DFT results

Crystal, System, Method, Remark, Result
polar orthorhombic ZrO₂ (space group Pca2_1) with 3.12% of the cations replaced by Sc and 3.12% by Nb, "zero stress, single Zr₃₀ScNbO₆₄ SQS, homogeneous polarization switching via Pbcm, O ions crossing the cation planes", r2SCAN+rVV10, not checked against measurements, ferroelectric switching barrier 127.8 meV per formula unit; end-point energy difference of the switching path (final minus initial) at fixed dopant arrangement -0.2 meV per formula unit; switched charge density along c divided by two (Ps) 66.8 μC/cm²
polar orthorhombic ZrO₂ (space group 29) with cation-site Sb at 18.8% and compensating O vacancies on 4.69% of the O sublattice, "zero pressure, single Zr₂₆Sb₆O₆₁ SQS realization, lowest switching path found with all atoms free to move independently, 32 f.u.", HSE06 on r2SCAN+rVV10 geometries, not checked against measurements, ferroelectric switching barrier 81.3 meV per formula unit
wurtzite Al₀.₇₅Sc₀.₂₅N alloyed with Y at 16.7% of the cation sites, "(0001)-oriented film at -1% biaxial strain, single Al₂₈Sc₁₂Y₈N₄₈ special quasirandom structure, lowest unconstrained polarization-switching path found for 48 formula units", r2SCAN+rVV10, not checked against measurements, ferroelectric switching barrier 53.1 meV per formula unit
wurtzite GaN alloyed with Lu at 25% of the cation sites, "no applied stress, one quasirandom Ga₃₆Lu₁₂N₄₈ supercell, single-domain homogeneous reversal by way of the h-BN-type structure", LDA, not checked against measurements, ferroelectric switching barrier 283.4 meV per formula unit; end-point energy difference of the switching path (final minus initial) at fixed dopant arrangement 5.9 meV per formula unit; switched charge density along c divided by two (Ps) 119.6 μC/cm²
"Pca2_1 HfO₂:(Al,Ge) with 12.5% Al and 6.25% Ge on the cation sublattice and 3.12% charge-compensating V_O on the O sublattice", "cell relaxed to zero stress, single Hf₂₆Al₄Ge₂O₆₂ SQS, all units switched together via the tetragonal structure", LDA, not checked against measurements; the polar phase is strongly distorted; the tetragonal structure is distorted, ferroelectric switching barrier 40.0 meV per formula unit; end-point energy difference of the switching path (final minus initial) at fixed dopant arrangement 22.6 meV per formula unit; switched charge density along c divided by two (Ps) 35.5 μC/cm²
"Pca2_1 Hf₀.₅Zr₀.₅O₂:(Gd,Ce) with 6.25% Gd and 3.12% Ce on the cation sublattice and 1.56% charge-compensating V_O on the O sublattice", "cell relaxed to zero stress, single Zr₁₅Hf₁₄Gd₂CeO₆₃ SQS, all units switched together via the tetragonal structure", r²SCAN, not checked against measurements, ferroelectric switching barrier 46.9 meV per formula unit; end-point energy difference of the switching path (final minus initial) at fixed dopant arrangement 28.8 meV per formula unit; switched charge density along c divided by two (Ps) 44.6 μC/cm²
polar orthorhombic (Pca21) Hf0.75Zr0.25O2, "stress-free, one quasi-random Hf24Zr8O64 cell, uniform polarization reversal with oxygen crossing the cation planes, through Pbcm", GGA-PBEsol, not checked against measurements, ferroelectric switching barrier 161.3 meV per formula unit; switched charge density along c divided by two (Ps) 67.3 μC/cm²
wurtzite-structure AlN containing 12.5 at.% boron and 12.5 at.% yttrium relative to total cations, "zero pressure, single Al₃₆B₆Y₆N₄₈ SQS realization, lowest switching path found with all atoms free to move independently, 48 f.u.", r²SCAN, not checked against measurements, ferroelectric switching barrier 41.1 meV per formula unit
"Pca2_1 ZrO₂:(Gd,Sc) with 6.25% Gd and 6.25% Sc on the cation sublattice and 3.12% charge-compensating V_O on the O sublattice", "σ = 0, one Zr₂₈Gd₂Sc₂O₆₂ SQS supercell, coherent polarization reversal with polar/spacer layer exchange", r²SCAN, not checked against measurements; a more distorted form of the stress-free polar phase is lower, ferroelectric switching barrier 19.7 meV per formula unit; end-point energy difference of the switching path (final minus initial) at fixed dopant arrangement 14.8 meV per formula unit; switched charge density along c divided by two (Ps) 39.8 μC/cm²
wurtzite Al₀.₇₅Sc₀.₂₅N alloyed with Lu at 2.08% of the cation sites, "zero pressure, single Al₃₅Sc₁₂LuN₄₈ SQS realization, lowest switching path found with all atoms free to move independently, 48 f.u.", r²SCAN, not checked against measurements, ferroelectric switching barrier 72.4 meV per formula unit
"ZrO₂:(Ta,N) in the polar Pca2₁ phase, 3.12% cation-site Ta and 1.56% anion-site N", "σ = 0, one Zr₃₁TaO₆₃N SQS supercell, coherent polarization reversal with polar/spacer layer exchange", HSE06 on r2SCAN+rVV10 geometries, "not checked against measurements; the band's highest image may be no saddle; may be too low, as this method's own top may lie elsewhere; another path to the same state is lower", ferroelectric switching barrier 41.0 meV per formula unit
polar orthorhombic HfO₂ (space group Pca2_1) with 3.12% of the cations replaced by Sc and 3.12% by Ta, "cell relaxed to zero stress, single Hf₃₀ScTaO₆₄ SQS, all units switched together via the tetragonal structure", GGA-PBEsol, not checked against measurements, ferroelectric switching barrier 78.8 meV per formula unit; end-point energy difference of the switching path (final minus initial) at fixed dopant arrangement -0.2 meV per formula unit; switched charge density along c divided by two (Ps) 54.5 μC/cm²